Computed values

We ran r²SCAN+rVV10 on Ba2S3 (barium sulfide) [Cm] and found that its nearest neighbours (S–S) is 2.12 Å and its nearest neighbours (Ba–S) is 3.11 Å.

We ran r2SCAN on Ba13Nb14O42 (barium niobium oxide) [P-1] and found that its nearest neighbours (Nb–O) is 2.02 Å and its nearest neighbours (Ba–O) is 2.84 Å.

We ran r²SCAN+rVV10 on CsTl2SbBr6 [R3] and found that its nearest neighbours (Sb–Br) is 2.82 Å, its nearest neighbours (Tl–Br) is 3.24 Å and its nearest neighbours (Cs–Br) is 3.47 Å.

We ran r2SCAN on the Ta-Pd-Pt compound Ta2Pd6Pt [C2/m] and found that its nearest neighbours (Pd–Pd) is 2.67 Å, its nearest neighbours (Ta–Pd) is 2.70 Å and its nearest neighbours (Ta–Pt) is 2.73 Å.

We ran r2SCAN on full-Heusler Ru2MnSn and found that its nearest neighbours (Ru–Mn) is 2.69 Å and its nearest neighbours (Ru–Sn) is 2.69 Å.

When Pt2TaAl [P4/mmm] is calculated with r2SCAN, the nearest neighbours (Pt–Al) is 2.62 Å and the nearest neighbours (Pt–Ta) is 2.86 Å.

We ran r2SCAN on La2ZrPt3Si4 (lanthanum zirconium platinum silicide) [P-4m2] and found that its nearest neighbours (Pt–Si) is 2.44 Å, its nearest neighbours (Zr–Si) is 2.67 Å and its nearest neighbours (La–Si) is 3.25 Å.

We ran r2SCAN on Hf6AlN (hafnium aluminum nitride) [R-3] and found that its nearest neighbours (Hf–N) is 2.23 Å and its nearest neighbours (Hf–Al) is 3.05 Å.

We ran r²SCAN+rVV10 on CeAuSb (cerium gold antimonide) [P63/mmc] and found that its nearest neighbours (Au–Sb) is 2.81 Å, its nearest neighbours (Ce–Au) is 3.06 Å and its nearest neighbours (Ce–Sb) is 3.26 Å.

When K2HgZn2Se4 (potassium mercury zinc selenide) [C2/m] is calculated with r²SCAN+rVV10, the nearest neighbours (Zn–Se) is 2.42 Å, the nearest neighbours (Hg–Se) is 2.77 Å and the nearest neighbours (K–Se) is 3.37 Å.

When YMgSi (yttrium magnesium silicide) [Pnma] is calculated with r2SCAN, the nearest neighbours (Mg–Si) is 2.72 Å and the nearest neighbours (Y–Si) is 3.00 Å.

When F5 Ni3 O1 [Pmn21] is calculated with r²SCAN+U, the nearest neighbours (Ni–O) is 1.92 Å and the nearest neighbours (Ni–F) is 2.00 Å.

We ran r2SCAN on Sr2Cu4AlGe3 (strontium copper aluminum germanide) [P-4m2] and found that its nearest neighbours (Cu–Ge) is 2.47 Å, its nearest neighbours (Cu–Al) is 2.51 Å and its nearest neighbours (Sr–Ge) is 3.22 Å.

We ran r²SCAN+rVV10 on Br6 H2 Pd1 [C2/c] and found that its nearest neighbours (H–Br) is 1.52 Å and its nearest neighbours (Pd–Br) is 2.44 Å.

We ran r2SCAN on YCo2As2 (yttrium cobalt arsenide) [P4/nmm] and found that its nearest neighbours (Co–As) is 2.30 Å and its nearest neighbours (Y–As) is 3.07 Å.

We ran r2SCAN on the Zr-Ir-Pd-Al compound ZrIrPdAl [F-43m] and found that its nearest neighbours (Ir–Al) is 2.76 Å, its nearest neighbours (Zr–Ir) is 2.76 Å and its nearest neighbours (Zr–Pd) is 2.76 Å.